DFT results

## Rh(C2H4)(PF3)2 adsorbed on the Rh (111) facet
rev-vdW-DF2 results
net Bader charge on the adsorbate: -0.10 e
work function change on adsorption (one adsorbate per 1.57 nm²): -0.01 eV
highest harmonic wavenumber of the adsorbate: 3108 cm-1

## NH3 adsorbate on bixbyite In2O3(111) bearing 10.1 F per nm² from fluorination, undissociated, 0.56 molecules/nm²
r²SCAN+rVV10 results
remark: one of several forms of this termination; a bond of the surface opens
net Bader charge on the adsorbate: 0.19 e
vacuum level shift on adsorption: -0.50 eV

## AlClF surface species on a RuAl(100) slab with aluminum termination
rev-vdW-DF2 results
net Bader charge on the adsorbate: -1.12 e
work function change on adsorption (one adsorbate per 1.07 nm²): 0.55 eV
highest harmonic wavenumber of the adsorbate: 428 cm-1

## Co/Si-terminated CoSi2(110) with adsorbed SiCl2N(CH3)2
rev-vdW-DF2 results
net Bader charge on the adsorbate: -0.22 e
work function change on adsorption (one adsorbate per 1.21 nm²): -0.30 eV
highest harmonic wavenumber of the adsorbate: 3024 cm-1

## TiCl4 adsorbed on the hydroxylated anatase TiO2 (001) surface (4.7 terminal OH nm⁻²), undissociated, 0.78 molecules/nm²
r²SCAN+rVV10 results
remark: the real surface's reconstruction is left out; a bond of the surface opens
net Bader charge on the adsorbate: -0.33 e
vacuum level shift on adsorption: -0.02 eV

## acetic acid adsorbed on Si(111), with one Cl on each top Si atom, undissociated, 0.87 molecules/nm²
r²SCAN+rVV10 results
net Bader charge on the adsorbate: 0.00 e
vacuum level shift on adsorption: -0.07 eV

## Al(CH3)3 adsorbed on Al-terminated θ-CuAl2(001) precovered with 1.6 dmap per nm², 1.83 nm² cell, dmap: 1-dimethylamino-2-propoxide
rev-vdW-DF2 results
net Bader charge on the adsorbate: -0.29 e
work function change on adsorption: 0.68 eV
highest harmonic wavenumber of the adsorbate: 2988 cm-1

## Al(N(CH3)2)Cp adsorbed on Al/Sc-terminated Al3Sc(111)
rev-vdW-DF2 results
net Bader charge on the adsorbate: -0.64 e
work function change on adsorption (one adsorbate per 1.16 nm²): -0.78 eV
highest harmonic wavenumber of the adsorbate: 3138 cm-1

## MoO2 on Si-terminated tetragonal MoSi2(112) in the presence of preadsorbed oxygen (12.1 × 10¹⁴ atoms/cm²), 1.24 nm² of surface per periodic cell
rev-vdW-DF2 results
remark: the surface itself rearranges; the layer rearranges into a higher form than its reference, and a lower one may exist; the layer has a lower arrangement that the search missed; may include a further rebuilding of the surface
net Bader charge on the adsorbate: -1.44 e
work function change on adsorption: 0.05 eV
highest harmonic wavenumber of the adsorbate: 698 cm-1

## CHOH adsorbed on Si-terminated C49-TiSi2(021) (axes a < c < b)
rev-vdW-DF2 results
net Bader charge on the adsorbate: -1.11 e
work function change on adsorption (one adsorbate per 1.36 nm²): -0.19 eV
highest harmonic wavenumber of the adsorbate: 3388 cm-1

## GaEt3 adsorbed on amorphous InGaZnO4 with 6.9 OH per nm², undissociated, 0.86 molecules/nm²
r²SCAN+rVV10 results
remark: one small patch, and a learned potential made the glass; the surface is metastable, as it has a lower form
net Bader charge on the adsorbate: -0.06 e
vacuum level shift on adsorption: 0.25 eV

## CH2CH2CH2C adsorbed on the Ir (211) facet
rev-vdW-DF2 results
net Bader charge on the adsorbate: -0.38 e
work function change on adsorption (one adsorbate per 1.09 nm²): -0.73 eV
highest harmonic wavenumber of the adsorbate: 2968 cm-1

## AlMe2(OiPr) adsorbed on bare Ge(100), with buckled dimers (p(2×2)), undissociated, 0.78 molecules/nm²
r²SCAN+rVV10 results
net Bader charge on the adsorbate: 0.02 e
vacuum level shift on adsorption: -0.26 eV

## MeCHO adsorbed on dried amorphous SiO2, with strained, exposed Si and 1.4 free OH per nm², coverage 0.69 per nm², intact
r²SCAN+rVV10 results
remark: one small patch, and a learned potential made the glass; the surface is metastable, as it has a lower form; at best metastable, as a reacted form is lower in r2SCAN+rVV10
net Bader charge on the adsorbate: 0.03 e
vacuum level shift on adsorption: -1.02 eV

## Mo(CH2CHCH2)Cp(CO)2 adsorbed on Mo(110) precovered with 1.7 (Cp) per nm², 1.75 nm² of surface per periodic cell
rev-vdW-DF2 results
remark: an adsorbed state may be short-lived
net Bader charge on the adsorbate: -2.89 e
work function change on adsorption: -0.20 eV
highest harmonic wavenumber of the adsorbate: 3167 cm-1

## cyclo[C(CH2CH3)CH2CHCHCHCH] surface species on ruthenium (10-11)
rev-vdW-DF2 results
net Bader charge on the adsorbate: -0.43 e
work function change on adsorption (one adsorbate per 0.93 nm²): -1.18 eV
highest harmonic wavenumber of the adsorbate: 3060 cm-1

## HfCl4 adsorbed at the bare (001) face of monoclinic HfO2, undissociated, 0.95 molecules/nm²
r²SCAN+rVV10 results
remark: partly dissociated, with a bond stretched by over 18%; the surface is metastable, as it has a lower form; a bond of the surface opens
net Bader charge on the adsorbate: -0.13 e
vacuum level shift on adsorption: 0.80 eV

## SiBrCl adsorbed on Si-terminated TiSi(210) (axes b < c < a)
rev-vdW-DF2 results
net Bader charge on the adsorbate: -0.64 e
work function change on adsorption (one adsorbate per 0.97 nm²): 0.09 eV
highest harmonic wavenumber of the adsorbate: 370 cm-1

## AlEt3 adsorbed on hydroxylated wurtzite ZnO(10-10), with 3.0 terminal OH, 3.0 bridging OH and 3.0 H2O per nm², undissociated, 0.75 molecules/nm²
r²SCAN+rVV10 results
remark: a bond of the surface opens
net Bader charge on the adsorbate: 0.01 e
vacuum level shift on adsorption: 0.82 eV

## HO2 adsorbed on hydroxylated α-Al2O3(0001), with 15.3 bridging OH per nm², coverage 0.73 per nm², intact
r²SCAN+rVV10 results
net Bader charge on the adsorbate: -0.07 e
vacuum level shift on adsorption: 0.60 eV
magnitude of the adsorbate's Hirshfeld spin moment: 0.98 μB

## AlMe3 adsorbed on GaAs(100)-(2×2), ending in As dimers with one H each, undissociated, 0.78 molecules/nm²
r²SCAN+rVV10 results
net Bader charge on the adsorbate: -0.04 e
vacuum level shift on adsorption: 0.36 eV

## Ta(CH3)2Cl surface species on a TaSi2(10-12) slab with silicon termination
rev-vdW-DF2 results
remark: the surface itself rearranges
net Bader charge on the adsorbate: -0.06 e
work function change on adsorption (one adsorbate per 1.53 nm²): -0.20 eV
highest harmonic wavenumber of the adsorbate: 3011 cm-1

## AlH adsorbed on Al/Rh-terminated RhAl(110)
rev-vdW-DF2 results
net Bader charge on the adsorbate: 1.03 e
work function change on adsorption (one adsorbate per 1.01 nm²): 0.00 eV
highest harmonic wavenumber of the adsorbate: 1857 cm-1

## Ni/Si-terminated NiSi(111) with adsorbed BN
rev-vdW-DF2 results
net Bader charge on the adsorbate: -1.82 e
work function change on adsorption (one adsorbate per 1.16 nm²): 0.04 eV
highest harmonic wavenumber of the adsorbate: 1192 cm-1